Simulation summary

- SrSn4 (Cmcm, No. 63), DFT-r2SCAN optimised structure, a_0 < c_0 < b_0: LAK Fermi velocity averaged over the Fermi surface 9.09 ×10⁵ m/s
- YPtSn (Pnma, No. 62), r²SCAN geometry, b < a < c setting: LAK Fermi velocity averaged over the Fermi surface 5.94 ×10⁵ m/s